First-principles data

Task: estimate the RPBE on rescaled r2SCAN geometries result for a suspended (111)-oriented film, 1.77 nm in thickness, of CoSi (space group P2_13) (28 atomic layers, unlike faces with the top one Co-terminated and cut 0.71 Å above the next Si layer, 300 K, current along [10-1]) (remark: not checked against measurements; functionals differ widely on its moments).
Answer: ballistic-limit G/W 3.00 G₀/nm, Sharvin conductance per unit area 0.129 ×10¹⁵ S/m², ballistic G/A as a fraction of the bulk value 1.71, σ/σ_bulk (same constant τ) 1.23 and relative contribution of the majority spin channel to the total ballistic conductance 34 %

Q: What does RPBE on rescaled r2SCAN geometries give for a suspended (100)-oriented film, 0.45 nm in thickness, of HfN (space group Fm-3m) (2 atomic layers, 300 K, current along [011]) (remark: not checked against measurements)?
A: The ballistic-limit G/W is 7.72 G₀/nm, the Sharvin conductance per unit area is 1.31 ×10¹⁵ S/m², the ballistic G/A as a fraction of the bulk value is 1.16 and the σ/σ_bulk (same constant τ) is 0.849.